## ScTaB2 (Pmn21), +1.5% uniaxial strain along [010], other dimensions held
LDA results
density of states within about 0.2 eV of the Fermi energy: 0.527 states/eV per atom

## α-ZrSi (Pnma)
LDA (VWN) results
density of states within about 0.2 eV of the Fermi energy: 0.266 states/eV per atom